* La2NiOsO6 (P21/c): Meep, on r2SCAN with the gap of HSE06 dense-line contrast of the mask 99.9 %, mask ΔBF between two pitches 15.1 nm
* BaMg2Cu (Cmcm): Meep, on r2SCAN dense-line contrast of the mask 95.9 %, mask ΔBF between two pitches 20.3 nm
* CoPdSn4 (P4/mmm): Meep, on r2SCAN dense-line contrast of the mask 92.4 %, mask ΔBF between two pitches 13.4 nm
* LuTaC$_2$ (R$\bar{3}$m): Meep, on r2SCAN dense-line contrast of the mask 98.1 %, mask ΔBF between two pitches 6.0 nm
* NaTl-type LiGa: Meep, on r2SCAN dense-line contrast of the mask 93.7 %, mask ΔBF between two pitches 18.7 nm
* B2 CoAl (Pm$\bar{3}$m): Meep, on r2SCAN dense-line contrast of the mask 98.0 %, mask ΔBF between two pitches 6.1 nm
* Ca3Ni4Si4 (Immm): Meep, on r2SCAN dense-line contrast of the mask 97.0 %, mask ΔBF between two pitches 6.7 nm
* C15 TiCo$_2$ (Fd$\bar{3}$m): Meep, on r2SCAN dense-line contrast of the mask 92.6 %, mask ΔBF between two pitches 14.3 nm
* Na$_3$HgBi (P2$_1$/m): Meep, on r2SCAN+rVV10 dense-line contrast of the mask 95.1 %, mask ΔBF between two pitches 18.7 nm
* Zr2Hg (I4/mmm): Meep, on r2SCAN dense-line contrast of the mask 93.6 %, mask ΔBF between two pitches 10.3 nm
* LuHfN$_2$ (R$\bar{3}$m): Meep, on r2SCAN dense-line contrast of the mask 99.9 %, mask ΔBF between two pitches 12.5 nm
* Ba6Ni5O15 (R32): Meep, on r2SCAN with the gap of HSE06 dense-line contrast of the mask 100 %, mask ΔBF between two pitches 9.5 nm
* Sm$_2$Rh$_3$Ge (R$\bar{3}$m): Meep, on r2SCAN dense-line contrast of the mask 93.4 %, mask ΔBF between two pitches 9.1 nm
* Mn$_2$Ir (Cmcm): Meep, on r2SCAN dense-line contrast of the mask 92.8 %, mask ΔBF between two pitches 12.7 nm
* ScTiN2 (R-3m): Meep, on r2SCAN dense-line contrast of the mask 98.2 %, mask ΔBF between two pitches 5.6 nm
* MgCu2-type ZrW$_2$: Meep, on r2SCAN dense-line contrast of the mask 91.8 %, mask ΔBF between two pitches 8.5 nm
* TaNb$_2$In (Cmmm): Meep, on r2SCAN dense-line contrast of the mask 90.9 %, mask ΔBF between two pitches 12.1 nm
* CaNiSn3 (I4mm): Meep, on r2SCAN dense-line contrast of the mask 92.5 %, mask ΔBF between two pitches 15.2 nm
* Pr$_3$Mg$_7$In$_4$ (C2/m): Meep, on r2SCAN+rVV10 dense-line contrast of the mask 93.8 %, mask ΔBF between two pitches 18.7 nm
* V$_2$Ru$_3$Si (P$\bar{3}$m1): Meep, on r2SCAN dense-line contrast of the mask 91.4 %, mask ΔBF between two pitches 11.2 nm
* Au2Ga3 (P63/mmc): Meep, on r2SCAN dense-line contrast of the mask 93.9 %, mask ΔBF between two pitches 13.3 nm
* V$_2$AlN (P6$_3$/mmc): Meep, on r2SCAN dense-line contrast of the mask 92.9 %, mask ΔBF between two pitches 7.7 nm
* Zr$_2$Sb$_3$ (R$\bar{3}$): Meep, on r2SCAN dense-line contrast of the mask 94.0 %, mask ΔBF between two pitches 7.9 nm
* Fe2VSi (Fm-3m): Meep, on r2SCAN dense-line contrast of the mask 95.1 %, mask ΔBF between two pitches 6.4 nm
* GaSn2Sb (I-42d): Meep, on r2SCAN+rVV10 dense-line contrast of the mask 92.8 %, mask ΔBF between two pitches 16.4 nm
* TiMn (Pm$\bar{3}$m): Meep, on r2SCAN dense-line contrast of the mask 92.7 %, mask ΔBF between two pitches 16.4 nm
* Zr$_2$B (R$\bar{3}$m): Meep, on r2SCAN dense-line contrast of the mask 93.5 %, mask ΔBF between two pitches 9.8 nm
* Y$_4$RhGa$_3$ (Pmm2): Meep, on r2SCAN dense-line contrast of the mask 93.3 %, mask ΔBF between two pitches 9.1 nm
* Sc$_3$MgAg$_4$ (Im$\bar{3}$m): Meep, on r2SCAN dense-line contrast of the mask 93.3 %, mask ΔBF between two pitches 9.2 nm
* YAuGa (Pnma): Meep, on r2SCAN dense-line contrast of the mask 93.2 %, mask ΔBF between two pitches 10.2 nm
* Ba2NiZn (Amm2): Meep, on r2SCAN+rVV10 dense-line contrast of the mask 95.8 %, mask ΔBF between two pitches 15.7 nm
* Np2NiIr3 (R-3m): Meep, on r2SCAN dense-line contrast of the mask 93.4 %, mask ΔBF between two pitches 9.5 nm